Calculated properties

1. InGaTe2 (space group P-3m1): HISS theoretical band-gap energy 1.14 eV
2. tetragonal ordered In$_{0.5}$Al$_{0.5}$Se (space group #140), Cl replacing Se (ClSe), 1 of 16 replaced: HSE06 DOS within ~0.4 eV of E$_{F}$ 0.041 states/eV per atom
3. cubic FeRuScTa (space group #216), (110) facet, 8.7-Å-thick slab: PET-OMat-S (machine-learned potential) surface energy 2.09 J m⁻²
4. monoclinic ScTe$_{3}$Y (space group #11), (010) facet, 4.2-Å-thick slab: optPBE-vdW (remark: doubtful: it includes the strain energy of another functional's geometry) surface energy 0.47 J m⁻²
5. Cu2CdSiSe4 (space group Aem2): r²SCAN+SOC DOS within ~0.4 eV of E$_{F}$ 0.250 states/eV per atom
6. tetragonal GaKPo$_{2}$ (space group #140): r²SCAN+D3(BJ)-ATM hole conductivity effective mass (directional harmonic mean) 0.501 m0
7. rhombohedral Ir$_{2}$PdY$_{4}$ (space group #166), (10$\bar{1}$1) facet, 12.3-Å-thick slab: HSE06 theoretical band-gap energy 0.00 eV
8. tetragonal AlCaMgZn$_{2}$ (space group #119), (100) facet, 6.3-Å-thick slab: MVS DOS within ~0.2 eV of E$_{F}$ 0.477 states/eV per atom
9. tetragonal La$_{4}$Sr (space group #139): r2SCAN DOS within ~0.2 eV of E$_{F}$ 1.398 states/eV per atom
10. rhombohedral Hf$_{2}$Ir$_{3}$Y$_{2}$ (space group #166): MACE-MPA-0 (machine-learned potential) (remark: without LO-TO splitting) highest optical phonon frequency at Γ 168 cm⁻¹
11. orthorhombic In$_{2}$LaY$_{3}$ (space group #26), (110) facet, 9.3-Å-thick slab: BEEF-vdW (remark: doubtful: it includes the strain energy of another functional's geometry) surface energy 1.04 J m⁻²
12. rhombohedral Cr$_{2}$MoO$_{6}$V (space group #146), neutral antisite vanadium on the Cr sublattice (site 1 of 2), 40-atom host supercell, chemical potentials taken from the elemental phases: HSE06 (remark: doubtful: it includes the strain energy of another functional's geometry) formation energy -0.82 eV
13. AlInSc, (11-20) film, ~14 Å thick, outermost Al replaced by Ga: HISS DOS within ~0.2 eV of E$_{F}$ 0.349 states/eV per atom
14. cubic CrF$_{6}$Na (space group #225), (001) facet, 8.1-Å-thick slab: HSE06 E$_{vac}$ − E$_{VBM}$ 10.21 eV
15. V2Pd5Au (space group I4/mmm): SevenNet-0 (machine-learned potential) (remark: not the ground state) bulk modulus 163 GPa
16. rhombohedral FeLa$_{2}$LiO$_{6}$ (space group #148), P replacing Fe (PFe), 1 of 4 replaced: HSE12 (remark: not the ground state) theoretical width of the largest electronic gap close to E$_{F}$ 3.044 eV, theoretical energy separation between the highest filled and lowest empty states 3.044 eV, total spin magnetic moment of the cell 9 μ_B, largest on-site spin moment 2.802 μ_B
17. Zr6GaBi2 (space group P-62m), (10-10) surface, 19.9 Å film: HSE06 vacuum work function 3.48 eV
18. Sc3Ti2TaN6 (space group C2/m), neutral Ti vacancy, 36-atom cell, from the pure elements: r2SCAN formation energy 3.43 eV
19. orthorhombic AuBiCa (space group #36), Mg replacing Au (MgAu), 1 of 8 replaced: rev-vdW-DF2 DOS within ~0.4 eV of E$_{F}$ 0.301 states/eV per atom
20. tetragonal AlGa$_{2}$NP$_{2}$ (space group #119), In replacing Al (InAl), 1 of 5 replaced: r2SCAN a-axis length 3.665 angstrom, unit cell dimension c 15.45 angstrom, average distance from the dopant site to its 4 nearest neighbors 2.466 angstrom, atomic volume change ΔΩ/Ω$_{0}$ 1.569 %
21. monoclinic ordered CoPTe$_{0.25}$Se$_{0.75}$ (space group #7): r2SCAN theoretical band-gap energy 0.69 eV
22. monoclinic BC$_{3}$Co$_{8}$ (space group #12): MACE-MPA-0 (machine-learned potential) bulk modulus 187 GPa
23. CaCl$_{2}$O$_{4}$, neutral Cl-site vacancy (VCl) in a sheet, 28-site supercell: HISS theoretical energy separation between the highest filled and lowest empty states 4.007 eV, total spin magnetic moment of the cell 1 μ_B, largest on-site spin moment 0.350 μ_B
24. monoclinic Cd$_{5}$Pb$_{3}$Se$_{4}$Sn$_{2}$Te$_{6}$ (space group #5): r2SCAN theoretical band-gap energy 0.22 eV
25. monoclinic SiO$_{2}$ (silica) (space group #14), (001) facet, 4.1-Å-thick slab: optB86b-vdW (remark: doubtful: it includes the strain energy of another functional's geometry) surface energy 0.66 J m⁻²; vs expt.: SiO2 (phase not stated): mean surface energy 0.287 J/m²
26. hexagonal GaMg$_{2}$ (space group #194), (0001) facet, 14.4-Å-thick slab: r2SCAN theoretical band-gap energy 0.00 eV
27. ZrV2 (space group P63/mmc), Mo substituting for V (site 2 of 2), 1 in 24: SOGGA DOS within ~0.4 eV of E$_{F}$ 1.611 states/eV per atom
28. ScSb (space group P63/mmc), (11-20) surface, 6.1 Å film: r2SCAN E$_{vac}$ − E$_{VBM}$ 4.36 eV
29. orthorhombic Au$_{4}$CuGa (space group #65): vdW-DF3-opt2 DOS within ~0.2 eV of E$_{F}$ 0.307 states/eV per atom
30. monoclinic Br$_{2}$Cl$_{2}$Hf (space group #13), La replacing Hf (LaHf), 1 of 6 replaced: HSE06+D3(BJ) theoretical width of the largest electronic gap close to E$_{F}$ 2.585 eV, theoretical energy separation between the highest filled and lowest empty states 1.437 eV, total spin magnetic moment of the cell 1 μ_B, largest on-site spin moment 0.446 μ_B
31. rhombohedral Cr$_{3}$GaMg$_{2}$S$_{8}$ (space group #166), neutral antisite Mg on the Cr sublattice (MgCr), 28-site supercell: PBEsol (remark: not the ground state) total spin magnetic moment of the cell 14 μ_B, largest on-site spin moment 2.718 μ_B
32. TiPdAu2 (space group Pmmn): PET-OMat-S (machine-learned potential) V/N 16.4 Å³ per atom